## TiN, vacancy-mediated vanadium diffusion on the Ti sublattice, path: the lowest for long-range travel
DFT-PBEsol results
remark: a rival form or path lies close; not checked against measurements
migration barrier at a hydrostatic volumetric strain of -1.5%: 3.863 eV
migration barrier at a hydrostatic volumetric strain of +1.5%: 3.502 eV
activation energy for migration in the most favorable orientation, (001) biaxial strain of -2%: 3.848 eV
activation energy for migration in the most favorable orientation, (001) biaxial strain of +2%: 3.080 eV
activation energy for migration in the most favorable orientation, uniaxially stressed along [100] to -1% strain: 3.655 eV
activation energy for migration in the most favorable orientation, uniaxially stressed along [100] to +1% strain: 3.552 eV

## BN (space group F-43m), P migration by the interstitial mechanism, path: the lowest for long-range travel, charge +1
DFT-r2SCAN results
remark: a rival form or path lies close; a doubtful electronic state; not checked against measurements
migration barrier at a hydrostatic volumetric strain of -1.5%: 3.933 eV
migration barrier at a hydrostatic volumetric strain of +1.5%: 3.820 eV
activation energy for migration in the most favorable orientation, (001) biaxial strain of -2%: 4.171 eV
activation energy for migration in the most favorable orientation, (001) biaxial strain of +2%: 3.803 eV
activation energy for migration in the most favorable orientation, uniaxially stressed along [110] to -1% strain: 3.889 eV
activation energy for migration in the most favorable orientation, uniaxially stressed along [110] to +1% strain: 3.938 eV

## rock-salt TaC, migration of the Nb_Ta–V_Ta pair, path: the lowest for long-range travel
DFT-PBEsol results
remark: a rival form or path lies close; not checked against measurements
migration barrier at a hydrostatic volumetric strain of -1.5%: 5.811 eV
migration barrier at a hydrostatic volumetric strain of +1.5%: 5.380 eV
activation energy for migration in the most favorable orientation, (001) biaxial strain of -2%: 5.698 eV
activation energy for migration in the most favorable orientation, (001) biaxial strain of +2%: 4.677 eV
activation energy for migration in the most favorable orientation, uniaxially stressed along [100] to -1% strain: 5.486 eV
activation energy for migration in the most favorable orientation, uniaxially stressed along [100] to +1% strain: 5.392 eV

## rutile SnO₂, interstitial Zr diffusion, path: the lowest for long-range travel along one line, charge +4
DFT-r2SCAN results
remark: a rival form or path lies close; not checked against measurements
migration barrier at a hydrostatic volumetric strain of -1.5%: 1.316 eV
migration barrier at a hydrostatic volumetric strain of +1.5%: 1.257 eV
migration energy at -2% biaxial strain in the (001) plane: 1.523 eV
migration energy at +2% biaxial strain in the (001) plane: 0.999 eV
activation energy for migration in the most favorable orientation, uniaxially stressed along [100] to -1% strain: 1.433 eV
activation energy for migration in the most favorable orientation, uniaxially stressed along [100] to +1% strain: 1.378 eV

## anatase TiO2 (space group I41/amd), Pt migration by the interstitial mechanism, path: the lowest for long-range travel, charge +2
DFT-r2SCAN results
remark: not checked against measurements
migration barrier at a hydrostatic volumetric strain of -1.5%: 1.778 eV
migration barrier at a hydrostatic volumetric strain of +1.5%: 1.626 eV
migration energy at -2% biaxial strain in the (001) plane: 1.666 eV
migration energy at +2% biaxial strain in the (001) plane: 1.656 eV
activation energy for migration in the most favorable orientation, uniaxially stressed along [100] to -1% strain: 1.630 eV
activation energy for migration in the most favorable orientation, uniaxially stressed along [100] to +1% strain: 1.632 eV

## rutile GeO₂, interstitial W diffusion, path: the lowest for long-range travel along one line, charge +3
DFT-r2SCAN results
remark: a rival form or path lies close; the supercell may bias an open shell's anisotropy; not checked against measurements
migration barrier at a hydrostatic volumetric strain of -1.5%: 2.390 eV
migration barrier at a hydrostatic volumetric strain of +1.5%: 2.500 eV
migration energy at -2% biaxial strain in the (001) plane: 2.651 eV
migration energy at +2% biaxial strain in the (001) plane: 2.127 eV
activation energy for migration in the most favorable orientation, uniaxially stressed along [100] to -1% strain: 2.475 eV
activation energy for migration in the most favorable orientation, uniaxially stressed along [100] to +1% strain: 2.411 eV

## body-centered cubic Ta, migration of the Pd_Ta–V_Ta pair, path: the lowest for long-range travel
DFT-PBEsol results
remark: this method missed its lab check
migration barrier at a hydrostatic volumetric strain of -1.5%: 1.446 eV
migration barrier at a hydrostatic volumetric strain of +1.5%: 1.377 eV
activation energy for migration in the most favorable orientation, (110) biaxial strain of -2%: 1.387 eV
activation energy for migration in the most favorable orientation, (110) biaxial strain of +2%: 1.297 eV
activation energy for migration in the most favorable orientation, uniaxially stressed along [100] to -1% strain: 1.422 eV
activation energy for migration in the most favorable orientation, uniaxially stressed along [100] to +1% strain: 1.414 eV

## α-Co, migration of the Pd_Co–V_Co pair, path: the lowest for long-range travel
RPBE results
remark: a rival form or path lies close; this method missed its lab check
migration barrier at a hydrostatic volumetric strain of -1.5%: 0.920 eV
migration barrier at a hydrostatic volumetric strain of +1.5%: 0.855 eV
migration energy at -2% biaxial strain in the (001) plane: 0.922 eV
migration energy at +2% biaxial strain in the (001) plane: 0.833 eV
activation energy for migration in the most favorable orientation, uniaxially stressed along [100] to -1% strain: 0.847 eV
activation energy for migration in the most favorable orientation, uniaxially stressed along [100] to +1% strain: 0.849 eV

## m-ZrO₂, interstitial Fe diffusion, path: the lowest for long-range travel within one plane, charge 0
DFT-r2SCAN results
remark: the supercell may bias an open shell's anisotropy; not checked against measurements
migration barrier at a hydrostatic volumetric strain of -1.5%: 2.309 eV
migration barrier at a hydrostatic volumetric strain of +1.5%: 2.089 eV
migration energy at -2% biaxial strain in the (001) plane: 2.468 eV
migration energy at +2% biaxial strain in the (001) plane: 2.041 eV
diffusion barrier under uniaxial [100] loading, strain -1%: 2.221 eV
diffusion barrier under uniaxial [100] loading, strain +1%: 2.181 eV